orthorhombic WNi3Pd2 (No. 65) / r2SCAN / g(EF): 0.55 per eV per atom
triclinic PbBi6O4(PO4)4 (No. 2) / r2SCAN shifted to the HSE06 gap with spin–orbit coupling / refractive index n (λ → ∞): 2.10 / ε_inf: 4.39 / n(589 nm): 2.16 / long-wavelength Δn: 0.054 / birefringence at 589 nm: 0.061 / V-number: 24
monoclinic Hf4BSe5 (No. 12) / r2SCAN / Fermi-level DOS projected onto Hf 5d orbitals (per eV per Hf atom): 0.45 / Fermi-level DOS projected onto B 2p orbitals (per eV per B atom): 0.080 / Fermi-level DOS projected onto Se 4p orbitals (per eV per Se atom): 0.11
orthorhombic Hf5Ti (No. 44) / r2SCAN / Hf–Ti nearest-neighbor distance: 2.79 Å / nearest-neighbour Hf–Hf distance: 2.87 Å
rhombohedral K3Cr3TiO8 (No. 166) / r2SCAN+U / Weiss temperature: -39 K
cubic Na6O(AsO4)Cl (No. 216) / r2SCAN / As 4s PDOS per atom integrated over occupied states: 0.5 / As 4s-band center vs. VBM (occupied states): -8.83 eV / As 4p PDOS per atom integrated over occupied states: 1.2 / As 4p-band center vs. VBM (occupied states): -5.33 eV / O 2p PDOS per atom integrated over occupied states: 5.2 / O 2p-band center vs. VBM (occupied states): -2.45 eV
orthorhombic Ca2PdN (No. 63) / r2SCAN / mean net atomic charge of Ca from Bader analysis: 1.39 e / mean net atomic charge of Pd from Bader analysis: -0.82 e / mean net atomic charge of N from Bader analysis: -1.95 e
C16H9MnO6 (P-1) / r2SCAN+rVV10 shifted to the HSE06 gap / threshold energy for direct absorption of 1 per micrometer: 3.59 eV / calculated excess of the optical onset over the energy gap: 0.05 eV / threshold energy for direct absorption of 10 per micrometer: 3.68 eV / α_dir(589 nm): 0.00 per μm / photovoltaic efficiency limit of a 0.5 μm film from direct optical transitions: 0.9 %
M-LiTa3O8 / r2SCAN with spin–orbit coupling / SOC-induced valence-band spin splitting: 0.00 meV / k-linear spin-splitting coefficient of the valence band: 0.00 eV Å / conduction-band spin splitting: 0.00 meV / conduction-band spin-splitting coefficient α: 0.00 eV Å
orthorhombic Ba2AuSi3 (No. 70) / r2SCAN / density of states at the Fermi level with spin-orbit coupling: 0.14 per eV per atom
orthorhombic RaAtBr (No. 62) / r2SCAN+rVV10 / V/N: 40.9 A^3/atom
monoclinic ZrPd8Zn2 (No. 12) / r2SCAN / average interband contribution to Im(ε) in the 800–2500 nm range: 44
tetragonal LaY2MgCo (No. 123) / r2SCAN / imaginary dielectric function ε2 (interband only) at 0.5 eV: 69 / imaginary dielectric function ε2 (interband only) at 0.75 eV: 56 / imaginary dielectric function ε2 (interband only) at 1 eV: 36 / imaginary dielectric function ε2 (interband only) at 1.25 eV: 23 / imaginary dielectric function ε2 (interband only) at 1.5 eV: 22 / imaginary dielectric function ε2 (interband only) at 2 eV: 14
monoclinic Na2CaPd2O6 (No. 12) / r2SCAN / conduction-band effective mass: 2.40 mₑ
monoclinic BaYCl5 (No. 15) / r2SCAN+rVV10 shifted to the HSE06 gap / threshold energy for direct absorption of 1 per micrometer: 5.76 eV / calculated excess of the optical onset over the energy gap: 0.19 eV / threshold energy for direct absorption of 10 per micrometer: 5.84 eV / α_dir(589 nm): 0.00 per μm / photovoltaic efficiency limit of a 0.5 μm film from direct optical transitions: 0.0 %
Sc2Ni4GaGe3 (P-4m2) / r2SCAN / formation enthalpy: -0.61 eV atom⁻¹
tetragonal ScHf2In3 (No. 123) / r2SCAN / density of states at the Fermi level with spin-orbit coupling: 0.51 per eV per atom
monoclinic KGdSiTe4 (No. 4) / r2SCAN+rVV10 / net spin moment: 1.00 μB/atom
tetragonal Cu2CrS4 (No. 111) / r2SCAN+rVV10 / formation enthalpy: -0.43 eV atom⁻¹
orthorhombic CuC2O4·3H2O (No. 54) / r2SCAN+U+rVV10 / energy above hull (E_hull): 49 meV atom⁻¹ / calculated density: 2.24 g/cm^3
orthorhombic YbNiGa2 (No. 63) / r2SCAN / product of resistivity and electron mean free path along the least favourable axis: 13.9 ×10⁻¹⁶ Ω m²
tetragonal K2CrPN4 (No. 82) / HSE06 / calculated lowest direct bandgap: 0.61 eV
rhombohedral Na4HgPu3S8 (No. 166) / r2SCAN / formation enthalpy: -1.61 eV atom⁻¹
tetragonal Sc4FePt3 (No. 123) / r2SCAN / volume-normalized absorption cross section of a small nanosphere in water (400–700 nm): 28 μm²/μm³ / volume-normalized absorption cross section of a small nanosphere in water (700–1350 nm): 5.6 μm²/μm³
triclinic Na2Cd3(P2O7)2 (No. 2) / r2SCAN / Cd 4d PDOS per atom integrated over occupied states: 10 / Cd 4d-band center vs. VBM (occupied states): -5.92 eV / P 3p PDOS per atom integrated over occupied states: 1.1 / P 3p-band center vs. VBM (occupied states): -5.09 eV / O 2p PDOS per atom integrated over occupied states: 5.1 / O 2p-band center vs. VBM (occupied states): -2.72 eV
monoclinic lithium indium molybdate (No. 14) / r2SCAN / calculated lowest direct bandgap: 4.28 eV
Cs2Li4BiAs (Pmm2) / r2SCAN shifted to the HSE06 gap with spin–orbit coupling / na(589 nm): 3.01 / refractive index along the b axis at 589 nm: 3.06 / real part of the refractive index for E ∥ c at 589 nm: 3.02
trigonal Ba3Ga2Ge4O14 (No. 150) / r2SCAN / mean net atomic charge of Ba from Bader analysis: 1.64 e / mean net atomic charge of Ga from Bader analysis: 1.89 e / mean net atomic charge of Ge from Bader analysis: 2.50 e / mean net atomic charge of O from Bader analysis: -1.34 e
rhombohedral Ti2Ni3Sn2 (No. 160) / r2SCAN / density of states at the Fermi level with spin-orbit coupling: 0.49 per eV per atom
orpiment (arsenic trisulfide) / r2SCAN+rVV10 / average Bader volume of As: 19.4 Å³ / average Bader volume of S: 26.4 Å³
cubic BaRuIn3 (No. 221) / r2SCAN / shear modulus of elasticity: 33.0 GPa / modulus of elasticity: 84.9 GPa / Poisson's ratio ν: 0.29 / calculated density: 6.94 g/cm^3 / bulk modulus under hydrostatic loading: 66.0 GPa / universal anisotropy factor AU: 3.3
orthorhombic TaAsPCl13 (No. 36) / r2SCAN+rVV10 / calculated lowest direct bandgap: 3.19 eV / calculated band gap in the presence of spin-orbit coupling: 3.11 eV